First-principles data

Q: What does r²SCAN give for Hg$_{2}$Zn$_{4}$SSe$_{5}$ (Cm)?
A: The hole mass (harmonic mean over directions) is 0.217 m_e.

Task: estimate the GGA-PBEsol result for Al$_{3}$In$_{2}$P$_{2}$Sb$_{3}$ (Cm) (on the lattice of Al3In2As2Sb3).
Answer: hole mass (harmonic mean over directions) 0.118 m_e

Q: What does DFT-LDA give for silver(I) cyanide (R3m) (-0.5% biaxial strain in the (11-20) plane) (remark: doubtful: it relaxed to a cell whose proportions differ from the given one's by over 8%)?
A: The hole mass (harmonic mean over directions) is 1.152 m_e, the energy relative to the unstrained cell is 0.777 meV/atom and the mean in-plane stress, positive in tension is -1.458 GPa.

Q: What does r2SCAN+D4 give for C$_{10}$H$_{2}$I$_{2}$O$_{2}$S$_{2}$ (P2$_{1}$/c) (at 4.5 GPa)?
A: The hole mass (harmonic mean over directions) is 1.487 m_e.